| Formula | Symmetry | System | Functional | Remark | Result |
|---|---|---|---|---|---|
| SiICH3* dissociation into SiCH3* and I* on the Si-terminated C49-TiSi2(021) surface (a < c < b) | - | - | harmonic transition-state theory on RPBE//rev-vdW-DF2 | only an estimate, as no saddle converged | log10 of the forward rate constant in s⁻¹ (200 °C) 8.5; log10 of the forward rate constant in s⁻¹ (300 °C) 9.2; log10 of the forward rate constant in s⁻¹ (400 °C) 9.8; log10 of the backward rate constant in s⁻¹ (300 °C, per site at unit coverages) 3.5 |
| the product complex of the gas-phase protolysis Hf(N(CH3)2)4 + HCOOH → Hf(N(CH3)2)3(HCOO) + HN(CH3)2 | - | singlet | ωB97X-D3(BJ) | - | Hf-N distance (bond that the reaction breaks) 2.49 Å; Hf-N Mayer bond order (bond that the reaction breaks) 0.30; H-O distance (bond that the reaction breaks) 2.74 Å; H-O Mayer bond order (bond that the reaction breaks) 0.00; Hf-O distance (bond that the reaction forms) 2.29 Å; Hf-O Mayer bond order (bond that the reaction forms) 0.91 |
| argutite (GeO2) | - | Ga–Si defect pair (Ga_Ge–Si_Ge), lowest-energy configuration for each charge state | DD-r²SCAN | not checked against measurements | relaxation volume (charge -1, Fermi level at the valence band top) -1.4 Å³; relaxation volume (charge -1, Fermi level at the conduction band bottom) -9.7 Å³; slope of the formation energy with tensile biaxial strain in the (001) plane (charge -1, Fermi level at the valence band top) 19 meV/%; slope of the formation energy with tensile strain under uniaxial stress along [100] (charge -1, Fermi level at the valence band top) 5 meV/% |
| 5-atom Zn cluster on the bare GaN(10-10) surface | - | no chemical reaction with the support | DFT (PBEsol) | the same calculation in r2SCAN+rVV10 missed its lab check | energy of the heaped or upright form less the flat-lying form 1.04 eV |
| gaseous MoCpMe | - | name: (cyclopentadienyl)(methyl)molybdenum | binary-encounter-Bethe (BEB) theory on G0W0 levels//ωB97X-D3(BJ) | not checked against measurements | electron-impact ionization rate coefficient (Maxwellian electrons, kT = 2 eV) 2.3e-15 m³/s; electron-impact ionization rate coefficient (Maxwellian electrons, kT = 3 eV) 1.1e-14 m³/s; electron-impact ionization rate coefficient (Maxwellian electrons, kT = 5 eV) 5e-14 m³/s; electron-impact ionization rate coefficient (Maxwellian electrons, kT = 10 eV) 2e-13 m³/s |
| protolysis WOF4 + HN(CH3)2 → WO(N(CH3)2)F3 + HF (gas phase) | - | - | transition-state theory with Eckart tunneling on CCSD(T)//ωB97X-D3(BJ) | the same calculation in ωB97M-V missed its lab check on rates; its basis overbinds saddles with such heavy atoms, so the barrier is probably too low | log10 of the rate constant in cm³ molecule⁻¹ s⁻¹ (100 °C, high-pressure limit) -16.4; log10 of the rate constant in cm³ molecule⁻¹ s⁻¹ (200 °C, high-pressure limit) -15.8; log10 of the rate constant in cm³ molecule⁻¹ s⁻¹ (300 °C, high-pressure limit) -15.4; log10 of the rate constant in cm³ molecule⁻¹ s⁻¹ (400 °C, high-pressure limit) -15.1 |
| reaction Al(C2H5)3* + RuF5* → Al(C2H5)3F* + RuF4* on the Al/Ru-terminated RuAl(110) surface | - | - | harmonic transition-state theory on rev-vdW-DF2 | this method missed its lab check on barriers; a bond is so stretched that an adsorbate may be little more than its pieces; further bonds break past the saddle | log10 of the backward rate constant in s⁻¹ (300 °C, per site at unit coverages) -2.7 |
| hexagonal Co | P63/mmc, hexagonal | unsupported 1.19-nm-thick nanosheet with (0001) faces, made, 6-atomic-layer slab, ordered H adsorption on the top side at a coverage of 9.6 × 10¹⁴ atoms/cm², conduction along [11-20] at 300 K | RPBE on rescaled PBEsol geometries | not checked against measurements | ballistic conductance per width 14.0 G₀/nm; ballistic conductance per cross-sectional area 0.893 ×10¹⁵ S/m²; ratio to the bulk's ballistic conductance per area 0.838; ratio to the bulk's conductivity (at the same constant relaxation time) 0.701; share of the ballistic conductance in the majority spin channel 43 % |